With HSE, we obtain for boron at the carbon position complexed with fluorine at an interstitial site (B_C–F_i) in 4H-SiC (4H polytype, charge +1, spin 1/2, on the quasi-cubic site of C, about Cs symmetry, nucleus: C with 4 Si at 1.87 to 1.92 Å, 3.15 Å from the atom with the most spin, mean of 2 alike) a ¹³C hyperfine tensor eigenvalue with the smallest absolute value of -0.61 MHz, an A(¹³C) principal value (second largest in magnitude) of -0.83 MHz, an A(¹³C) principal value (largest in magnitude) of 10.4 MHz and a core spin-polarisation contribution to the ¹³C Fermi contact term of -3.76 MHz.